Simulation summary

| Compound | Symmetry | Case | Method | Remark | Result |
|---|---|---|---|---|---|
| Ba2LaAu | P4mm, tetragonal | - | r²SCAN | - | density of electronic states g(E) within roughly 0.4 eV on either side of the Fermi level 1.197 states/eV per atom |
| CsSrBi(101) surface | P4/nmm, tetragonal | 9.6 Å film | HSE06 | - | EA 1.71 eV |
| BaAgZn2 | R3m | neutral Zn vacancy (site 1 of 2), 32-atom cell | GAM | - | density of electronic states g(E) within roughly 0.4 eV on either side of the Fermi level 0.615 states/eV per atom |
| B4 MgSe | - | hafnium substituting for magnesium (Hf_Mg), 1 in 24 | r²SCAN | - | lattice parameter a 4.236 Å; c 6.807 Å; average distance from the dopant site to its 4 nearest neighbors 2.660 Å; relative change in volume per atom 0.550 % |
| BaSr2Cu | R3m, rhombohedral | lanthanum substituting for strontium (La_Sr) (site 2 of 2), 1 in 14 | PBEsol | - | substitution energy 0.22 eV |
| K2HOCl(010) surface | P21/m, monoclinic | 8.3 Å film | r²SCAN+D3(BJ) | - | EA 0.82 eV |
| ordered MgSn0.5Si0.5N2 | I-42m, tetragonal | - | PET-OMAD-S+D3(BJ) (machine-learned potential) | - | C44 107.5 GPa; Poisson's ratio (Voigt–Reuss–Hill average) 0.285 |
| V2Ta3Nb2C7 | R3m, rhombohedral | - | r²SCAN+SOC | doubtful: it includes the strain energy of another functional's geometry | formation energy from the elements -0.65 eV/atom |
| Sr2PdAg | P21/m | neutral Ag vacancy, 32-atom cell, from the pure elements | r²SCAN | - | formation enthalpy 0.64 eV |
| Zr5Ge3 | Fmmm, orthorhombic | neutral hydrogen interstitial (H_i), 32-atom cell | r²SCAN+SOC | - | density of electronic states g(E) within roughly 0.4 eV on either side of the Fermi level 0.814 states/eV per atom |
| RhSbS3 | P21/m, monoclinic | two-dimensional crystal, 1 layer | HSE06+D3(BJ) | - | EA 4.46 eV |
| MoPt3Cu2(101) surface | P4/mmm, tetragonal | 10.7 Å film | r²SCAN-L | - | E_vac − EF 4.97 eV |